Simulation summary

Compound  Symmetry  Case  lab value  Functional  Remark  Heat of formation [eV/atom]
I1 In1  Cmcm  -  formation enthalpy = -116.3 kJ/mol (298 K)  PET-OMAD-S (machine-learned potential)  -  -0.55
Hg4SeTe3  P3m1  -  -  DFT-PBEsol  -  -0.14
Mn3 S2 Se1  I4̄m2  ferromagnetic order  -  DFT-PBE  doubtful  -0.40
Ag2 Ge1 Pb1 Se4  Ama2  -  -  MACE-MPA-0 (machine-learned potential)  -  -0.29
O2 Pb1 S1 Sn1  I4mm  -  -  DFT (r2SCAN)  doubtful: it includes the strain energy of another functional's geometry  -1.02
Ba4PtO6  R-3c  -  -  DFT-PBE  doubtful: it includes the strain energy of another functional's geometry  -2.08
Ba1 Ca1 O6 Ti2  P4mm  -  -  DFT (r2SCAN)  doubtful: it includes the strain energy of another functional's geometry  -3.36
I4 Li2 Mg1  P4̄2m  -  -  DFT-PBEsol  -  -1.28
Na2LiScCl6  Fm-3m  -  -  DFT-PBE  -  -1.88
N2 Nb1 Ta1  P3m1  -  -  PET-OMat-S (machine-learned potential)  -  -0.75
Hf1 O6 Sn1 Sr2  P4/mmm  -  -  DFT (r2SCAN)  doubtful: it includes the strain energy of another functional's geometry  -3.12
O9 Pb3 Sn1 Ti2  Cmmm  -  -  DFT-PBEsol  -  -2.09
Mo2 Se9 W1  P3̄m1  -  -  revPBE  doubtful: it includes the strain energy of another functional's geometry  0.23
Hf2 O10 Sn3  Cmmm  -  -  MACE-MPA-0 (machine-learned potential)  -  -2.55
Al4 As1 Sb3  P4̄3m  -  -  DFT (r2SCAN)  -  -0.32
Hf1 N4 V3  P4/mmm  -  -  optB88-vdW  doubtful: it includes the strain energy of another functional's geometry  -1.32
Bi2 Ge1 Se2 Te2  I4̄m2  -  -  DFT-PBE  -  -0.12
TiP-type ZrAs  P63/mmc  -  -  revPBE  -  -1.15
ReSSe  P3m1  -  -  PBE+D3(BJ)  -  -0.24
Y2Sc5InN8  P4/mmm  -  -  PET-MAD-S 1.6 (machine-learned potential)  -  -1.82
Hf1 O6 Sr2 Zr1  P4/mmm  -  -  DFT-PBE  -  -3.27
C2 Ge1 Sc4  R3m  -  -  MACE-MPA-0 (machine-learned potential)  doubtful: it includes the strain energy of another functional's geometry  -0.28
Br4 Cd1 Hg1  P4̄m2  -  -  PBE+D3  -  -0.82
Bi2 Fe1 La1 O6  R3  -  -  DFT (LDA)  doubtful: it includes the strain energy of another functional's geometry  -1.88
Ca1 Sr4  R3̄m  -  -  PET-OMAD-S (machine-learned potential)  -  0.01
Ge2 Pb4 S1 Se4 Te1  Amm2  -  -  MACE-MPA-0 (machine-learned potential)  -  -0.37
Co2 Ni1 Si6  P3̄m1  -  -  DFT-PBE  -  -0.46
ZrPtCo5Ge6  Cmm2  -  -  DFT-PBEsol  -  -0.38
O12 Te3 W1  Pmm2  -  -  rev-vdW-DF2  -  -1.03
Ge1 Na2 O3  Cmc2₁  -  -  DFT (LDA)  doubtful: it includes the strain energy of another functional's geometry  -2.02
O6 Sc2 Sr1 Ti1  R32  -  -  LAK  doubtful: it includes the strain energy of another functional's geometry  -3.38
Bi1 Ge1 Sb1 Se4  I4̄m2  -  -  DFT (LDA)  -  -0.13